{"formula": "TiTa5Al2C4", "sg": "P-3m1", "case": "neutral Ta-on-Al antisite, 48-atom cell", "xc": "HSE06 hybrid DFT", "density of states within about 0.4 eV of the Fermi level [states/eV per atom]": 0.224}
{"formula": "Hf2IrAl3", "sg": "#166", "xc": "DFT-LDA", "density of states within about 0.4 eV of the Fermi level [states/eV per atom]": 0.662}
{"formula": "LaSc3Al8", "sg": "Cm", "xc": "r2SCAN-L", "density of states within about 0.4 eV of the Fermi level [states/eV per atom]": 0.568}
{"formula": "FeGa", "sg": "R-3m", "case": "Cd substituting for Ga (site 1 of 3), 1 in 13", "xc": "r2SCAN+rVV10", "density of states within about 0.4 eV of the Fermi level [states/eV per atom]": 0.471, "spin polarisation near the Fermi level [%]": -59.20, "net spin moment of the cell [μB]": 31.69, "largest spin moment on one atom [μB]": 2.768}
{"formula": "Sc2TeSe", "sg": "P63/mmc", "xc": "r2SCAN meta-GGA", "density of states within about 0.4 eV of the Fermi level [states/eV per atom]": 0.470}
{"formula": "CaAg2Sn2", "sg": "#69", "xc": "HSE06 hybrid DFT", "density of states within about 0.4 eV of the Fermi level [states/eV per atom]": 0.315}
{"formula": "Nb3S4", "sg": "P63/m", "case": "O substituting for S (6-fold site), 1 in 16", "xc": "GFN1-xTB (tight binding)", "density of states within about 0.4 eV of the Fermi level [states/eV per atom]": 0.957}
{"formula": "W5Si3", "sg": "#15", "case": "Bi replacing W (15-fold site), substituted fraction x = 1/20", "xc": "WC", "density of states within about 0.4 eV of the Fermi level [states/eV per atom]": 0.563}
{"formula": "FeCo3Ni8", "sg": "#162", "xc": "GAM", "density of states within about 0.4 eV of the Fermi level [states/eV per atom]": 1.107, "spin polarisation near the Fermi level [%]": -74.22, "largest spin moment on one atom [μB]": 2.969}
{"formula": "VIn2AlO6", "sg": "#146", "case": "neutral vanadium-on-In antisite defect (site 2 of 2), 40-atom supercell", "xc": "DFT (PBEsol)", "density of states within about 0.4 eV of the Fermi level [states/eV per atom]": 0.372, "spin polarisation near the Fermi level [%]": 98.54, "net spin moment of the cell [μB]": 9.991, "largest spin moment on one atom [μB]": 1.615}
{"formula": "Ti8Ga4CN3", "sg": "P-3m1", "case": "Al substituting for Ga (site 1 of 2), 8.33% Al", "xc": "LAK", "density of states within about 0.4 eV of the Fermi level [states/eV per atom]": 0.396}
{"formula": "CaScCu2Ge2", "sg": "#164", "xc": "r2SCAN meta-GGA", "density of states within about 0.4 eV of the Fermi level [states/eV per atom]": 0.345}
{"formula": "1T-TiS2", "sg": "#164", "case": "Si replacing S, substituted fraction x = 1/18", "xc": "rVV10", "density of states within about 0.4 eV of the Fermi level [states/eV per atom]": 0.567}
{"formula": "La2PtSe", "sg": "#194", "case": "neutral Pt-on-Se antisite defect, 32-atom supercell", "xc": "mTASK", "density of states within about 0.4 eV of the Fermi level [states/eV per atom]": 0.552}
{"formula": "Rh2Ni2AsP", "sg": "#99", "case": "Bi replacing As, substituted fraction x = 1/4", "xc": "MS1", "density of states within about 0.4 eV of the Fermi level [states/eV per atom]": 0.233}
{"formula": "Mg3Au2Ag2", "sg": "C2/m", "case": "In substituting for Mg (next to 2 Ag, 6 Au and 6 Mg), 1 in 12", "xc": "HSE06 hybrid DFT", "density of states within about 0.4 eV of the Fermi level [states/eV per atom]": 0.244}